First-principles data

crystal, symmetry, system, theory, calculated band gap [eV]
VPtB, Cmcm, "(001) surface, 4.4 Å film", HSE06, 0.00
monoclinic Sc₂Mn₃ZnCd₃, Cm, -, HISS, 0.00
monoclinic vanadium tetraphosphide(001) surface, C2/c, 10.8 Å thick layer, PBEsol+DMFT, 0.00
monoclinic HfTiMo₂N₄(010) surface, C2/m, 7.2 Å thick layer, HSE06, 0.00
La2ZnCrO6, R-3, "(11-20) surface, 11.1 Å film", PBEsol+DMFT, 0.00
monoclinic Ta₂ZnBr₅Cl, Cm, -, rev-vdW-DF2, 0.00
cubic IrIn₂(110) surface, Fm3̄m, 6.7 Å thick layer, HSE06, 0.00
rhombohedral NiAgCu₂(112̄0) surface, R3̄m, 5.2 Å thick layer, HSE06, 0.00